At the HSE06+D3(BJ) level, an In2GaAs2Sb(010) slab (space group Imm2) (t_film = 19.3 Å) shows an electron affinity χ of 3.95 eV.